r²SCAN+rVV10 predicts that tetragonal BaS3(001) with a tetragonal WSi2(001) overlayer has a shortest nearest-neighbour distance across the interface of 2.11 Å and an interface dipole of -0.35 eV. r²SCAN with HSE06 band edges predicts that a TiPdGe/AlGaN2(0001) stack (remark: this method failed its lab check) has a φBn of 1.06 eV and a φBp of 3.12 eV. r²SCAN+rVV10 with HSE06 band edges predicts that a tetragonal HgCdTe2(100) [zincblende (110)]/tetragonal Zr3GeO8(101) stack has a hole barrier from HgCdTe2 into Zr3GeO8 of 2.91 eV and an electron barrier from Zr3GeO8 into HgCdTe2 of -2.37 eV. r²SCAN+rVV10 gives the B-terminated aluminium diboride-type TiB2(0001)/Mo(110) interface a work of interfacial separation per unit area of 6.43 J m⁻², a work of adhesion (capped at twice the metal surface energy) of 6.43 J m⁻², a θc of 25 ° and an interfacial distance of 1.69 Å. HSE06 hybrid DFT predicts that As_N at the Al0.25Ga0.75N/GaN(0001) interface (2.85×10¹⁴ per cm²) has an impurity segregation energy (interface minus bulk GaN) of -0.02 eV, an impurity segregation energy (interface minus bulk Al0.25Ga0.75N) of -0.33 eV, a partitioning energy (bulk Al0.25Ga0.75N minus bulk GaN) of 0.31 eV and a band offset shift (Al0.25Ga0.75N − GaN) of -0.21 eV. r²SCAN+rVV10 predicts that cubic BaTe(100) with a cubic LaPd3(111) overlayer (remark: this method failed a lab check: work of separation) has an interface separation energy of 1.01 J m⁻². r²SCAN+rVV10 gives P63/mmc Zr(10-10) on I222 Ag2BaSnS4(010) a shortest nearest-neighbour distance across the interface of 2.47 Å and an interface dipole of -0.84 eV. r²SCAN with HSE06 band edges predicts that a Ta2B/InAlP2(001) stack (remark: this method failed its lab check) has a φBn of 0.94 eV and a φBp of 1.29 eV. r2SCAN meta-GGA gives the largely disordered BeW–amorphous HfSiO4 interface, with 2 interfacial O atoms per nm² (remark: a learned potential made the glass; this method failed its lab check) an effective work function (EWF) of 4.199 eV. r²SCAN+rVV10 gives tetragonal InGaAs2(100) [zincblende (110)] with a cubic Pb(110) overlayer a shortest nearest-neighbour distance across the interface of 2.81 Å and an interface dipole of -0.78 eV. r²SCAN+rVV10 predicts that Os(0001) on LiGaO2(100) (β-NaFeO2 structure) has an interfacial distance of 2.05 Å. r²SCAN+rVV10 gives orthorhombic Mo2C(010) with an orthorhombic NiGe(001) overlayer an interface separation energy of 3.33 J m⁻², a shortest nearest-neighbour distance across the interface of 1.96 Å and a work function of NiGe minus that of Mo2C of 0.09 eV. r²SCAN+rVV10 predicts that P4/mbm Nb3Si2(110) on I4/m CsAgO(110) (remark: this method failed a lab check: work of separation) has an interface separation energy of 1.81 J m⁻². r2SCAN meta-GGA gives a Si channel with an amorphous Si0.8B0.2O1.9 dielectric (remark: a learned potential made the glass; this method failed its lab check) a dielectric layer mass density of 2.177 g/cm³ and a relative permittivity of the insulating film at optical frequencies of 2.142. r²SCAN with HSE06 band edges gives Zr3Au on Si(001) (remark: this method failed its lab check) a φBn of 0.30 eV and a φBp of 0.82 eV. r²SCAN+rVV10 with HSE06 band edges predicts that I-43m Ca4Al6O13(100) on R-3m KLaS2(10-14) has a hole barrier from Ca4Al6O13 into KLaS2 of -1.13 eV and an electron barrier from KLaS2 into Ca4Al6O13 of 1.02 eV. r²SCAN+rVV10 with HSE06 band edges predicts that an orthorhombic Ag3Sn(100)/cubic BN(110) stack (remark: this method failed a lab check: a barrier's change between two metals on one substrate) has a φBn of 2.04 eV and a φBp of 3.75 eV. r²SCAN+rVV10 predicts that cubic ZnAl2S4(110) with a rhombohedral SrZrN2(10-14) overlayer has an interface separation energy of 0.90 J m⁻², a shortest nearest-neighbour distance across the interface of 1.82 Å and an interface dipole of -1.84 eV. r²SCAN+rVV10 gives tetragonal AgInTe2(110) with a cubic La2Zr2O7(110) overlayer an interface separation energy of 0.41 J m⁻², a shortest nearest-neighbour distance across the interface of 2.08 Å and an interface dipole of -1.11 eV. HSE06 + SOC predicts that the interface of Hg0.5Zn0.5S0.375Se0.625 with MgS0.25Se0.75 on a (001) InP substrate has an electron barrier from Hg0.5Zn0.5S0.375Se0.625 into MgS0.25Se0.75 of 1.600 eV, a hole barrier from Hg0.5Zn0.5S0.375Se0.625 into MgS0.25Se0.75 of 1.015 eV, a calculated band gap of Hg0.5Zn0.5S0.375Se0.625 of 1.009 eV and a calculated band gap of MgS0.25Se0.75 of 3.623 eV. r2SCAN meta-GGA predicts that a TaNi2/Si(001) stack has an interface energy of -0.07 J m⁻². r²SCAN with HSE06 band edges gives a Ni/Ga2AsP(001) stack (remark: this method failed a lab check: a barrier's change between two contacts on one III–V crystal; this method failed a lab check: a barrier's change between two nitrides or other such compounds on Si or Ge) a φBn of 1.09 eV and a φBp of 0.72 eV. r²SCAN with HSE06 band edges gives a CoSi2/H-terminated diamond(110) stack (remark: this method failed its lab check) a φBn of 4.78 eV and a φBp of 0.51 eV. r2SCAN meta-GGA predicts that an YB12/Ga2AsP(110) stack has an interface energy of 1.65 J m⁻². r2SCAN meta-GGA gives TaB2 on GaAs(001) an interface energy of 1.36 J m⁻². r²SCAN+rVV10 with HSE06 band edges gives Pca21 ZrO2(110) on R-3 MgTiO3(10-14) a hole barrier from ZrO2 into MgTiO3 of 0.08 eV and an electron barrier from MgTiO3 into ZrO2 of 0.31 eV. r²SCAN+rVV10 gives Pn-3m Ag2O(110) on P212121 Ag2SiO3(001) an interface separation energy of 1.54 J m⁻², a shortest nearest-neighbour distance across the interface of 2.22 Å and an interface dipole of -0.07 eV. r²SCAN+rVV10 gives trigonal SiO2(10-10) with a hexagonal ZnO(10-10) overlayer a shortest nearest-neighbour distance across the interface of 1.67 Å. r²SCAN with HSE06 band edges gives NbAu2 on 4H-SiC(0001) (remark: this method failed its lab check) a φBn of 1.60 eV and a φBp of 1.54 eV. r²SCAN+rVV10 gives tetragonal ZnGeAs2(110) with a tetragonal InGaSb2(100) [zincblende (110)] overlayer an interface separation energy of 0.85 J m⁻², a shortest nearest-neighbour distance across the interface of 2.42 Å and an interface dipole of -0.35 eV. r²SCAN+rVV10 gives cubic AgI(110) with an orthorhombic Na2PtO2(001) overlayer an interface separation energy of 0.48 J m⁻², a shortest nearest-neighbour distance across the interface of 2.25 Å and an interface dipole of -1.83 eV. r²SCAN+rVV10 gives the wurtzite-type ZnO(10−10)/Pd(111) interface (remark: this method failed a lab check: a work of adhesion's change between two substrates) a work of interfacial separation per unit area of 1.71 J m⁻², a work of adhesion (capped at twice the metal surface energy) of 1.71 J m⁻² and a θc of 95 °.